harmonic transition-state theory on RPBE//rev-vdW-DF2 gives splitting of chemisorbed HBr into bromine and hydrogen adatoms on Mo(321) pre-covered by bromine at 7.2 atoms/nm² (cell cross-section 1.11 nm^2) (remark: any barrier to entering the layer is left out; the saddle is mainly another motion than the bond's breaking) a decadic logarithm of the reactive sticking coefficient at 300 °C in the absence of blocking by the layer of -7.6.